Calculated properties

Cu3MnSe2S2 (space group C2)
functional: r2SCAN
plasma frequency ωp: 3.72 eV
√⟨v_F²⟩: 4.60 ×10⁵ m/s
electrical resistivity times electron MFP: 17.6 ×10⁻¹⁶ Ω m²
lowest plasma frequency ωp: 3.68 eV
maximum Drude plasma frequency: 3.75 eV
ρ × λ (best axis): 17.1 ×10⁻¹⁶ Ω m²

Ba2Ag12Sb7 (space group P-3)
functional: r2SCAN
plasma frequency ωp: 2.48 eV
√⟨v_F²⟩: 4.00 ×10⁵ m/s
electrical resistivity times electron MFP: 35.0 ×10⁻¹⁶ Ω m²
lowest plasma frequency ωp: 2.45 eV
maximum Drude plasma frequency: 2.54 eV
ρ × λ (best axis): 31.5 ×10⁻¹⁶ Ω m²

CaRh (space group Cmcm)
functional: r2SCAN
plasma frequency ωp: 4.11 eV
√⟨v_F²⟩: 5.44 ×10⁵ m/s
electrical resistivity times electron MFP: 16.9 ×10⁻¹⁶ Ω m²
lowest plasma frequency ωp: 1.19 eV
maximum Drude plasma frequency: 5.07 eV
ρ × λ (best axis): 11.0 ×10⁻¹⁶ Ω m²

AgBiSe3 (space group Cmcm)
functional: r²SCAN+rVV10
plasma frequency ωp: 0.93 eV
√⟨v_F²⟩: 3.54 ×10⁵ m/s
electrical resistivity times electron MFP: 230 ×10⁻¹⁶ Ω m²
lowest plasma frequency ωp: 0.64 eV
maximum Drude plasma frequency: 1.14 eV
ρ × λ (best axis): 156 ×10⁻¹⁶ Ω m²

V14MoIr (space group P4/mmm)
functional: r2SCAN
plasma frequency ωp: 5.95 eV
√⟨v_F²⟩: 3.80 ×10⁵ m/s
electrical resistivity times electron MFP: 5.62 ×10⁻¹⁶ Ω m²
lowest plasma frequency ωp: 5.92 eV
maximum Drude plasma frequency: 6.00 eV
ρ × λ (best axis): 5.55 ×10⁻¹⁶ Ω m²

V2FeGe (space group P21/m)
functional: r2SCAN
plasma frequency ωp: 2.77 eV
√⟨v_F²⟩: 2.76 ×10⁵ m/s
electrical resistivity times electron MFP: 19.3 ×10⁻¹⁶ Ω m²
lowest plasma frequency ωp: 2.47 eV
maximum Drude plasma frequency: 3.06 eV
ρ × λ (best axis): 16.3 ×10⁻¹⁶ Ω m²

Ag5In2 (space group Cccm)
functional: r2SCAN
plasma frequency ωp: 7.00 eV
√⟨v_F²⟩: 10.9 ×10⁵ m/s
electrical resistivity times electron MFP: 11.4 ×10⁻¹⁶ Ω m²
lowest plasma frequency ωp: 6.65 eV
maximum Drude plasma frequency: 7.43 eV
ρ × λ (best axis): 10.2 ×10⁻¹⁶ Ω m²

rhombohedral silver antimony ditelluride
functional: r²SCAN+rVV10
plasma frequency ωp: 2.79 eV
√⟨v_F²⟩: 5.63 ×10⁵ m/s
electrical resistivity times electron MFP: 38.1 ×10⁻¹⁶ Ω m²
lowest plasma frequency ωp: 2.78 eV
maximum Drude plasma frequency: 2.79 eV
ρ × λ (best axis): 38.0 ×10⁻¹⁶ Ω m²

Ni6SnSb (space group P4/mmm)
functional: r2SCAN
plasma frequency ωp: 3.08 eV
√⟨v_F²⟩: 3.25 ×10⁵ m/s
electrical resistivity times electron MFP: 17.8 ×10⁻¹⁶ Ω m²
lowest plasma frequency ωp: 2.83 eV
maximum Drude plasma frequency: 3.20 eV
ρ × λ (best axis): 16.4 ×10⁻¹⁶ Ω m²

Sc3Hf4 (space group P6_3/m)
functional: r2SCAN
plasma frequency ωp: 2.24 eV
√⟨v_F²⟩: 2.05 ×10⁵ m/s
electrical resistivity times electron MFP: 21.9 ×10⁻¹⁶ Ω m²
lowest plasma frequency ωp: 2.10 eV
maximum Drude plasma frequency: 2.31 eV
ρ × λ (best axis): 21.4 ×10⁻¹⁶ Ω m²

NbVWMo (space group F-43m)
functional: r2SCAN
plasma frequency ωp: 7.50 eV
√⟨v_F²⟩: 6.57 ×10⁵ m/s
electrical resistivity times electron MFP: 6.55 ×10⁻¹⁶ Ω m²

Rh4Pd (space group Immm)
functional: r2SCAN
plasma frequency ωp: 7.29 eV
√⟨v_F²⟩: 4.53 ×10⁵ m/s
electrical resistivity times electron MFP: 4.55 ×10⁻¹⁶ Ω m²
lowest plasma frequency ωp: 6.75 eV
maximum Drude plasma frequency: 7.83 eV
ρ × λ (best axis): 3.94 ×10⁻¹⁶ Ω m²

Ca2Zn5Si (space group Cmcm)
functional: r2SCAN
plasma frequency ωp: 3.73 eV
√⟨v_F²⟩: 4.46 ×10⁵ m/s
electrical resistivity times electron MFP: 16.9 ×10⁻¹⁶ Ω m²
lowest plasma frequency ωp: 3.12 eV
maximum Drude plasma frequency: 4.27 eV
ρ × λ (best axis): 14.1 ×10⁻¹⁶ Ω m²

CaYCu3 (space group Cmcm)
functional: r2SCAN
plasma frequency ωp: 4.28 eV
√⟨v_F²⟩: 4.76 ×10⁵ m/s
electrical resistivity times electron MFP: 14.4 ×10⁻¹⁶ Ω m²
lowest plasma frequency ωp: 3.86 eV
maximum Drude plasma frequency: 4.85 eV
ρ × λ (best axis): 11.5 ×10⁻¹⁶ Ω m²

Ta2VB6 (space group P6/mmm)
functional: r2SCAN
plasma frequency ωp: 5.99 eV
√⟨v_F²⟩: 6.13 ×10⁵ m/s
electrical resistivity times electron MFP: 8.90 ×10⁻¹⁶ Ω m²
lowest plasma frequency ωp: 5.41 eV
maximum Drude plasma frequency: 6.26 eV
ρ × λ (best axis): 8.16 ×10⁻¹⁶ Ω m²

CoIrGa2 (space group Fm-3m)
functional: r2SCAN
plasma frequency ωp: 4.83 eV
√⟨v_F²⟩: 6.77 ×10⁵ m/s
electrical resistivity times electron MFP: 14.9 ×10⁻¹⁶ Ω m²

Hf4SbAs2P (space group P-6m2)
functional: r2SCAN
plasma frequency ωp: 2.62 eV
√⟨v_F²⟩: 4.76 ×10⁵ m/s
electrical resistivity times electron MFP: 38.0 ×10⁻¹⁶ Ω m²
lowest plasma frequency ωp: 1.96 eV
maximum Drude plasma frequency: 2.90 eV
ρ × λ (best axis): 31.5 ×10⁻¹⁶ Ω m²

hexagonal close-packed samarium metal
functional: r2SCAN
plasma frequency ωp: 3.31 eV
√⟨v_F²⟩: 3.49 ×10⁵ m/s
electrical resistivity times electron MFP: 17.0 ×10⁻¹⁶ Ω m²
lowest plasma frequency ωp: 3.24 eV
maximum Drude plasma frequency: 3.34 eV
ρ × λ (best axis): 16.0 ×10⁻¹⁶ Ω m²

LaCo2Zn3 (space group Pmma)
functional: r2SCAN
plasma frequency ωp: 2.11 eV
√⟨v_F²⟩: 2.52 ×10⁵ m/s
electrical resistivity times electron MFP: 31.7 ×10⁻¹⁶ Ω m²
lowest plasma frequency ωp: 1.76 eV
maximum Drude plasma frequency: 2.65 eV
ρ × λ (best axis): 23.5 ×10⁻¹⁶ Ω m²

YFe4As2 (space group P42/mnm)
functional: r2SCAN
plasma frequency ωp: 2.76 eV
√⟨v_F²⟩: 3.17 ×10⁵ m/s
electrical resistivity times electron MFP: 24.4 ×10⁻¹⁶ Ω m²
lowest plasma frequency ωp: 2.33 eV
maximum Drude plasma frequency: 3.46 eV
ρ × λ (best axis): 16.6 ×10⁻¹⁶ Ω m²

MgRhCu (space group Imma)
functional: r2SCAN
plasma frequency ωp: 4.89 eV
√⟨v_F²⟩: 4.41 ×10⁵ m/s
electrical resistivity times electron MFP: 9.78 ×10⁻¹⁶ Ω m²
lowest plasma frequency ωp: 4.07 eV
maximum Drude plasma frequency: 5.74 eV
ρ × λ (best axis): 7.80 ×10⁻¹⁶ Ω m²

Zr2BC (space group Cmcm)
functional: r2SCAN
plasma frequency ωp: 3.73 eV
√⟨v_F²⟩: 4.62 ×10⁵ m/s
electrical resistivity times electron MFP: 17.0 ×10⁻¹⁶ Ω m²
lowest plasma frequency ωp: 2.91 eV
maximum Drude plasma frequency: 4.62 eV
ρ × λ (best axis): 11.6 ×10⁻¹⁶ Ω m²

Ba4SrGaAl5 (space group P-6m2)
functional: r2SCAN
plasma frequency ωp: 1.89 eV
√⟨v_F²⟩: 3.03 ×10⁵ m/s
electrical resistivity times electron MFP: 47.2 ×10⁻¹⁶ Ω m²
lowest plasma frequency ωp: 1.30 eV
maximum Drude plasma frequency: 2.13 eV
ρ × λ (best axis): 40.7 ×10⁻¹⁶ Ω m²

Cu3TiTe2S2 (space group Cmm2)
functional: r2SCAN
plasma frequency ωp: 2.21 eV
√⟨v_F²⟩: 3.02 ×10⁵ m/s
electrical resistivity times electron MFP: 32.2 ×10⁻¹⁶ Ω m²
lowest plasma frequency ωp: 1.12 eV
maximum Drude plasma frequency: 3.44 eV
ρ × λ (best axis): 14.2 ×10⁻¹⁶ Ω m²

Ca2GeSi (space group P21/m)
functional: r2SCAN
plasma frequency ωp: 2.81 eV
√⟨v_F²⟩: 4.59 ×10⁵ m/s
electrical resistivity times electron MFP: 30.8 ×10⁻¹⁶ Ω m²
lowest plasma frequency ωp: 2.03 eV
maximum Drude plasma frequency: 3.40 eV
ρ × λ (best axis): 21.1 ×10⁻¹⁶ Ω m²

Ca2NiIr (space group R3m)
functional: r²SCAN+rVV10
plasma frequency ωp: 2.83 eV
√⟨v_F²⟩: 2.92 ×10⁵ m/s
electrical resistivity times electron MFP: 21.6 ×10⁻¹⁶ Ω m²
lowest plasma frequency ωp: 2.39 eV
maximum Drude plasma frequency: 3.02 eV
ρ × λ (best axis): 16.7 ×10⁻¹⁶ Ω m²

CaPdGa2Al (space group Imm2)
functional: r2SCAN
plasma frequency ωp: 5.99 eV
√⟨v_F²⟩: 8.42 ×10⁵ m/s
electrical resistivity times electron MFP: 11.9 ×10⁻¹⁶ Ω m²
lowest plasma frequency ωp: 5.84 eV
maximum Drude plasma frequency: 6.19 eV
ρ × λ (best axis): 11.5 ×10⁻¹⁶ Ω m²

YIr6Ge3Si (space group P-6m2)
functional: r2SCAN
plasma frequency ωp: 2.73 eV
√⟨v_F²⟩: 3.57 ×10⁵ m/s
electrical resistivity times electron MFP: 26.8 ×10⁻¹⁶ Ω m²
lowest plasma frequency ωp: 2.51 eV
maximum Drude plasma frequency: 3.14 eV
ρ × λ (best axis): 23.6 ×10⁻¹⁶ Ω m²

Hg3RuF6 (space group P-31m)
functional: r2SCAN
plasma frequency ωp: 4.23 eV
√⟨v_F²⟩: 7.60 ×10⁵ m/s
electrical resistivity times electron MFP: 25.7 ×10⁻¹⁶ Ω m²
lowest plasma frequency ωp: 0.11 eV
maximum Drude plasma frequency: 5.18 eV
ρ × λ (best axis): 17.1 ×10⁻¹⁶ Ω m²

Ti8ZnSb2 (space group C2/m)
functional: r2SCAN
plasma frequency ωp: 1.32 eV
√⟨v_F²⟩: 1.33 ×10⁵ m/s
electrical resistivity times electron MFP: 40.2 ×10⁻¹⁶ Ω m²
lowest plasma frequency ωp: 1.26 eV
maximum Drude plasma frequency: 1.35 eV
ρ × λ (best axis): 37.5 ×10⁻¹⁶ Ω m²

La3Pt7Cu2 (space group R-3m)
functional: r2SCAN
plasma frequency ωp: 2.79 eV
√⟨v_F²⟩: 3.19 ×10⁵ m/s
electrical resistivity times electron MFP: 21.8 ×10⁻¹⁶ Ω m²
lowest plasma frequency ωp: 2.67 eV
maximum Drude plasma frequency: 3.03 eV
ρ × λ (best axis): 20.1 ×10⁻¹⁶ Ω m²

Sr6PtAg2 (space group P2_1/c)
functional: r2SCAN
plasma frequency ωp: 1.77 eV
√⟨v_F²⟩: 2.74 ×10⁵ m/s
electrical resistivity times electron MFP: 47.0 ×10⁻¹⁶ Ω m²
lowest plasma frequency ωp: 1.70 eV
maximum Drude plasma frequency: 1.84 eV
ρ × λ (best axis): 42.8 ×10⁻¹⁶ Ω m²